Simulation summary

H at an interstitial site near the interface between the MoS₂ monolayer and its amorphous Al₂O₃ overlayer, host a-Al₂O₃, depth from interface 1: 2.4 Å, bonded neighbors: 1 O at q = +1, 1 H at q = -1
functional: r²SCAN+rVV10
remark: one site in one model; one charge is only metastable; its depth differs with its charge; the same calculation in HSE06 missed its lab check
thermodynamic charge transition level ε(+1/0) relative to the valence band maximum of monolayer MoS₂: 3.88 eV

H at an interstitial site near the interface between the MoS₂ monolayer and its amorphous SiO₂ overlayer, at a depth of 0.4 Å inside the single-layer MoS₂ measured from interface 1, with 1 O bond(s) in the +1 charge state and 1 S bond(s) in the -1 charge state
functional: HSE06+D3(BJ)
remark: one site in one model; a metastable level; includes a wider rearrangement of the stack; its depth differs with its charge; this method missed its lab check
thermodynamic charge transition level ε(+1/0) relative to the valence band maximum of monolayer MoS₂: 1.81 eV
(+1/0) defect level below E_C of 1L MoS₂: 0.31 eV
defect level (+1/0) above E_V of a-SiO₂: 4.51 eV
energy from the +1/0 transition level up to the amorphous SiO₂ CBM: 2.96 eV

S_O near the amorphous HfO₂/MoS₂ monolayer heterointerface, a-HfO₂ side, 1.4 Å from interface 2, site with 3 Hf nearest neighbors
functional: HSE06+D3(BJ)
remark: one site in one model; a metastable level; a nearby site is lower; a lower state of another sort isn't counted; includes a wider rearrangement of the stack; this method missed its lab check
thermodynamic charge transition level ε(+3/+2) relative to the valence band maximum of monolayer MoS₂: 0.30 eV
(+3/+2) defect level below E_C of 1L MoS₂: 1.82 eV
defect level (+3/+2) above E_V of a-HfO₂: 1.20 eV
energy from the +3/+2 transition level up to the amorphous HfO₂ CBM: 4.35 eV